crystal & space group & system & method & remark & result \\
\hline
Y₂Co₂Cu & No. 71 & - & r2SCAN & - & largest local moment 1.46 Bohr magnetons; net magnetization 0.00 T; magnitude of the spin polarisation P at the Fermi energy 0.00 %; energy advantage of parallel spin alignment over the best alternative arrangement -14 meV per magnetic atom \\
Li₂BaSrH₆ (001) & No. 123 & - & r2SCAN & - & surface energy γ 0.7 J/m² \\
Nb₂CCl₂ MXene & No. 164 & - & r2SCAN & - & formation energy from the elements -1.2 eV/atom \\
Mn₁₃Al₄Ge₂Sb₂O₂₈ & No. 12 & - & r2SCAN+U & - & V/N 12 Å³/atom \\
Ta₃Mo₄ (217) & No. 139 & - & r2SCAN & - & work function 4.0 eV \\
HfPd3 & Pm-3m & (111) surface, sites: 2 & the study of adsorption in the RPA (on RPBE's orbitals and structures) & - & E_top − E_other for CO (RPA, most favorable other site) 0.14 eV \\
CeHf7O16 & P-1 & (10-1) surface & r2SCAN & - & surface energy γ 1.4 J/m² \\
ferrous titanate (001) & No. 2 & on: cation & r2SCAN+U & - & energy change upon CO adsorption on a metal or metalloid ion -0.57 eV; energy change upon H₂O adsorption on a metal or metalloid ion -0.77 eV; ΔΔE_ads(CO − H₂O) at a metal/metalloid ion site 0.20 eV \\
YZn₁₁ & No. 141 & - & r2SCAN & - & bulk elastic modulus 97 GPa \\
ScZr₂N₃ & No. 12 & neutral N vacancy (V_{N}), N-rich & r2SCAN & - & ΔEf 4.0 eV \\
Pt₂AgIn & No. 123 & - & r2SCAN & - & bulk elastic modulus 174 GPa \\
Ba₂ScIrO₆ & No. 225 & neutral O vacancy (V_{O}) & r2SCAN with the RPA's correction & - & formation energy of a neutral O vacancy including the random phase approximation correction 3.84 eV \\
cesium tetrabromozincate (102) & No. 62 & - & r2SCAN+rVV10 & - & surface energy γ 0.2 J/m² \\
Co₂Ni₁₃ (21̄0) & No. 2 & - & r2SCAN & - & work function 4.9 eV \\
Er2CdS4 & Fd-3m & (100) surface & band alignment in G0W0 (on r2SCAN's bands) & 4f levels left out & quasiparticle ionisation energy (IE) from G_0W_0 6.98 eV; depth of the G0W0 quasiparticle conduction band edge below the vacuum level 4.23 eV; G₀W₀ band-edge margin for HER at pH 7 -0.20 eV; G0W0 driving force for oxygen evolution at pH 7 1.72 eV; limiting driving force for water splitting at pH 7 on the most stable surface (G0W0) -0.20 eV \\
Sc₂SiS & No. 63 & neutral S vacancy (V_{S}) & HSE06 & - & M_tot(with vacancy) − M_tot(pristine) 0.00 Bohr magnetons \\
Zn2OSe & I-42d & - & r2SCANh & - & calculated Eg (direct) 1.81 eV; calculated E_gap with SO coupling 1.78 eV; density 5.73 g/cm3; E_hull (compound itself excluded from the hull) 108 meV/atom \\
CeFe2Al10 & Cmcm & - & r2SCAN & - & magnetization M 0.0 μ_B/atom \\
Zr₃Si₂ & No. 127 & - & r2SCAN & - & V/N 19 Å³/atom \\
Zr₂AuBe₂ (111) & No. 127 & - & r2SCAN & - & surface energy γ 2.2 J/m² \\
Cd₂Sn₂Sb₃P (110) & No. 5 & - & r2SCAN & - & surface energy γ 0.5 J/m² \\
In₁₅MoSe₁₆S₈ & No. 8 & - & r2SCAN+rVV10 & - & density 4.29 g/cm3; E_hull (compound itself excluded from the hull) 154 meV/atom; energy of cohesion 3.41 eV/atom \\
eta-Ti₃N₂ & - & - & r2SCAN & - & magnetization M 0.0 μ_B/atom \\
Ag16Cu8PtO4(PO4)7 & P1 & - & r2SCAN & - & V/N 13 Å³/atom \\